{"formula": "Au6Zr2Mg", "sg": "#12", "xc": "r²SCAN", "mean Bader basin volume (Mg) [Å³]": 5.7, "mean Bader basin volume (Zr) [Å³]": 13.2, "mean Bader basin volume (Au) [Å³]": 22.4}
{"formula": "MnPt2Si", "sg": "#63", "xc": "r²SCAN", "mean Bader basin volume (Pt) [Å³]": 19.8, "mean Bader basin volume (Mn) [Å³]": 10.8, "mean Bader basin volume (Si) [Å³]": 9.2}
{"formula": "Hg2SeBrCl", "sg": "#12", "xc": "r²SCAN+rVV10", "mean Bader basin volume (Hg) [Å³]": 25.6, "mean Bader basin volume (Se) [Å³]": 29.3, "mean Bader basin volume (Br) [Å³]": 37.0, "mean Bader basin volume (Cl) [Å³]": 29.2}
{"formula": "In3HgF3", "sg": "#11", "xc": "r²SCAN+rVV10", "mean Bader basin volume (Hg) [Å³]": 34.6, "mean Bader basin volume (In) [Å³]": 24.0, "mean Bader basin volume (F) [Å³]": 12.9}
{"formula": "MnCuNa2F8", "sg": "#65", "xc": "r²SCAN+U", "mean Bader basin volume (Na) [Å³]": 7.9, "mean Bader basin volume (Cu) [Å³]": 10.4, "mean Bader basin volume (Mn) [Å³]": 6.2, "mean Bader basin volume (F) [Å³]": 14.9}
{"formula": "C5H9N5S", "sg": "#14", "xc": "r²SCAN+rVV10", "mean Bader basin volume (C) [Å³]": 7.3, "mean Bader basin volume (H) [Å³]": 4.1, "mean Bader basin volume (N) [Å³]": 15.6, "mean Bader basin volume (S) [Å³]": 23.5}
{"formula": "InRuCa2N", "sg": "#123", "xc": "r²SCAN", "mean Bader basin volume (Ca) [Å³]": 13.2, "mean Bader basin volume (Ru) [Å³]": 24.8, "mean Bader basin volume (In) [Å³]": 33.5, "mean Bader basin volume (N) [Å³]": 12.9}
{"formula": "Ti3Cr2Ga6", "sg": "Pmmn", "xc": "r²SCAN", "mean Bader basin volume (Ti) [Å³]": 11.3, "mean Bader basin volume (Cr) [Å³]": 13.1, "mean Bader basin volume (Ga) [Å³]": 18.2}
{"formula": "GaIr2Mg", "sg": "#123", "xc": "r²SCAN", "mean Bader basin volume (Mg) [Å³]": 4.8, "mean Bader basin volume (Ir) [Å³]": 21.1, "mean Bader basin volume (Ga) [Å³]": 9.8}
{"formula": "CaI4", "sg": "P-1", "xc": "r²SCAN+rVV10", "mean Bader basin volume (Ca) [Å³]": 15.0, "mean Bader basin volume (I) [Å³]": 45.7}
{"formula": "AuTi2O", "sg": "#63", "xc": "r²SCAN", "mean Bader basin volume (Ti) [Å³]": 10.6, "mean Bader basin volume (Au) [Å³]": 21.8, "mean Bader basin volume (O) [Å³]": 10.2}
{"formula": "Al8LaBa3", "sg": "#160", "xc": "r²SCAN", "mean Bader basin volume (Ba) [Å³]": 25.9, "mean Bader basin volume (La) [Å³]": 25.0, "mean Bader basin volume (Al) [Å³]": 24.2}
{"formula": "MgRhCuIn", "sg": "Pmmm", "xc": "r²SCAN", "mean Bader basin volume (Mg) [Å³]": 5.5, "mean Bader basin volume (Rh) [Å³]": 22.5, "mean Bader basin volume (Cu) [Å³]": 17.0, "mean Bader basin volume (In) [Å³]": 17.7}
{"formula": "Bi3Ca", "sg": "#63", "xc": "r²SCAN+rVV10", "mean Bader basin volume (Ca) [Å³]": 15.5, "mean Bader basin volume (Bi) [Å³]": 36.7}
{"formula": "BPBr6", "sg": "Pnma", "xc": "r²SCAN+rVV10", "mean Bader basin volume (B) [Å³]": 4.3, "mean Bader basin volume (P) [Å³]": 12.8, "mean Bader basin volume (Br) [Å³]": 35.9}
{"formula": "AuCu3Sc2", "sg": "#99", "xc": "r²SCAN", "mean Bader basin volume (Sc) [Å³]": 10.5, "mean Bader basin volume (Cu) [Å³]": 16.8, "mean Bader basin volume (Au) [Å³]": 23.1}
{"formula": "PaAcSr2O6", "sg": "#14", "xc": "r²SCAN", "mean Bader basin volume (Sr) [Å³]": 17.6, "mean Bader basin volume (Ac) [Å³]": 22.0, "mean Bader basin volume (Pa) [Å³]": 15.8, "mean Bader basin volume (O) [Å³]": 16.4}
{"formula": "PbFr2S2", "sg": "#14", "xc": "r²SCAN+rVV10", "mean Bader basin volume (Fr) [Å³]": 44.4, "mean Bader basin volume (Pb) [Å³]": 31.8, "mean Bader basin volume (S) [Å³]": 37.8}
{"formula": "Co2MnGa", "sg": "P4/mmm", "xc": "r²SCAN", "mean Bader basin volume (Co) [Å³]": 12.1, "mean Bader basin volume (Mn) [Å³]": 10.4, "mean Bader basin volume (Ga) [Å³]": 11.5}
{"formula": "InAg2Sr", "sg": "#62", "xc": "r²SCAN", "mean Bader basin volume (Sr) [Å³]": 21.0, "mean Bader basin volume (Ag) [Å³]": 27.1, "mean Bader basin volume (In) [Å³]": 26.0}
{"formula": "Ag3Zn7Ga", "sg": "P3m1", "xc": "r²SCAN", "mean Bader basin volume (Ag) [Å³]": 18.8, "mean Bader basin volume (Zn) [Å³]": 15.0, "mean Bader basin volume (Ga) [Å³]": 15.9}
{"formula": "NiCl6F2", "sg": "#12", "xc": "r²SCAN+U+rVV10", "mean Bader basin volume (Ni) [Å³]": 8.7, "mean Bader basin volume (Cl) [Å³]": 23.3, "mean Bader basin volume (F) [Å³]": 14.0}
{"formula": "TlYGa2I6", "sg": "R3", "xc": "r²SCAN+rVV10", "mean Bader basin volume (Tl) [Å³]": 33.7, "mean Bader basin volume (Y) [Å³]": 16.1, "mean Bader basin volume (Ga) [Å³]": 24.0, "mean Bader basin volume (I) [Å³]": 51.0}
{"formula": "Cs2RbK3H6", "sg": "C2/m", "xc": "r²SCAN+rVV10", "mean Bader basin volume (Cs) [Å³]": 40.1, "mean Bader basin volume (Rb) [Å³]": 31.4, "mean Bader basin volume (K) [Å³]": 24.5, "mean Bader basin volume (H) [Å³]": 20.5}
{"formula": "Ni11HfP", "sg": "#12", "xc": "r²SCAN", "mean Bader basin volume (Hf) [Å³]": 12.9, "mean Bader basin volume (Ni) [Å³]": 11.0, "mean Bader basin volume (P) [Å³]": 12.5}
{"formula": "YAg", "sg": "Pnma", "xc": "r²SCAN", "mean Bader basin volume (Y) [Å³]": 18.1, "mean Bader basin volume (Ag) [Å³]": 31.3}
{"formula": "SnCu3Sr2Ge4", "sg": "#115", "xc": "r²SCAN", "mean Bader basin volume (Sr) [Å³]": 18.4, "mean Bader basin volume (Cu) [Å³]": 16.4, "mean Bader basin volume (Sn) [Å³]": 23.6, "mean Bader basin volume (Ge) [Å³]": 22.5}
{"formula": "HfPd5Zn", "sg": "P4/mmm", "xc": "r²SCAN", "mean Bader basin volume (Hf) [Å³]": 12.4, "mean Bader basin volume (Pd) [Å³]": 17.7, "mean Bader basin volume (Zn) [Å³]": 11.5}
{"formula": "Ga5Au7", "sg": "#2", "xc": "r²SCAN", "mean Bader basin volume (Au) [Å³]": 20.5, "mean Bader basin volume (Ga) [Å³]": 13.7}
{"formula": "Al6Ga12Rh", "sg": "#2", "xc": "r²SCAN", "mean Bader basin volume (Rh) [Å³]": 31.4, "mean Bader basin volume (Ga) [Å³]": 19.6, "mean Bader basin volume (Al) [Å³]": 11.6}
{"formula": "SrRb2GeCl6", "sg": "#14", "xc": "r²SCAN+rVV10", "mean Bader basin volume (Rb) [Å³]": 28.4, "mean Bader basin volume (Sr) [Å³]": 18.4, "mean Bader basin volume (Ge) [Å³]": 16.2, "mean Bader basin volume (Cl) [Å³]": 34.9}
{"formula": "C16H12CdN2O8", "sg": "P2/c", "xc": "r²SCAN+rVV10", "mean Bader basin volume (N) [Å³]": 10.2, "mean Bader basin volume (H) [Å³]": 5.4, "mean Bader basin volume (Cd) [Å³]": 16.4, "mean Bader basin volume (C) [Å³]": 8.5, "mean Bader basin volume (O) [Å³]": 17.5}